Calculated properties

bare ruthenium(0001), reaction HfCp2Cl2 → Hf(C5H5)Cl2* + C5H5* (HfCp2Cl2 = dichlorobis(cyclopentadienyl)hafnium), lateral cell area: 1.01 nm² by rev-vdW-DF2//r2SCAN+rVV10 (remark: not checked against measurements) => reaction energy (from the separated reactants to the adsorbed products) -3.50 eV
NH2/NH-terminated a-Si3N4 (4.3 NH2 nm⁻², 4.3 NH nm⁻²), etch step (*N)3Si(NH2) + H2O(g) → (*N)2Si(NH2)(OH) + *NH (H2O breaking the Si-N back bond), initial d(Si-N) = 1.73, 1.73, 1.79, 1.79 Å at the reacting Si, 1.79 Å bond broken, cell area 1.16 nm² by HSE06-D3(BJ)//r2SCAN+rVV10 (remark: not checked against measurements; its edge-sharing tetrahedra may be unusually reactive; one patch of a glass that a learned potential made; one site of one small amorphous model; the surface is metastable, as it has a lower form) => reaction energy (from the separated reactants to the product) -1.45 eV
the reaction MoI* → Mo* + I* on Mo(111) by optB88-vdW//rev-vdW-DF2 (remark: this method puts whole depositions too far uphill) => reaction energy (each species adsorbed separately) -0.14 eV
Al(CH3)2_ads + WO2Cl2_ads → Al(CH3)2Cl_ads + WO2Cl_ads over W(110) by r2SCAN+rVV10//rev-vdW-DF2 (remark: this method puts whole depositions too far uphill; a pose with a barely broken bond is lower) => reaction energy (each species adsorbed separately) -0.37 eV